Crystal & System & Theory & Remark & Ir 4f7/2 binding energy (referenced to the Fermi level, calibrated to one measured line) [eV] & Ir 4f7/2 core-level shift with respect to the substrate line [eV] & ΔBE_initial(Ir 4f7/2) vs. substrate peak [eV] & Ir 4f7/2 final-state shift vs. the substrate line [eV] \\
\hline
bare Ir(111) slab & surface Ir atom (bonded to 9 Ir, and to 2 C of the adsorbate; 0.2 Å above the adsorbate-free surface's top heavy atom) beside intact adsorbed CpH, areal coverage of 0.98 per square nanometer & r2SCAN ΔSCF on r2SCAN+rVV10 geometries & its lab check passed, but had no case like this & 60.62 & -0.18 & -0.37 & 0.19 \\